Simulation summary

crystal	case	functional	remark	d_TS(P–Ge) of the bond formed in the reaction [Å]	d_TS(C–Si) of the bond formed in the reaction [Å]	d_TS(P–C) of the bond cleaved in the reaction [Å]	TS imaginary frequency (lower bound) [cm-1]
p(2×2) asymmetric-dimer structure of clean Si0.5Ge0.5(100)	reaction PH2(tBu) → PH2* + tBu* (PH2(tBu) = (tert-butyl)phosphine), 1.22 nm² surface unit cell	r²SCAN+rVV10	one random arrangement of the alloy	2.47	2.81	2.80	187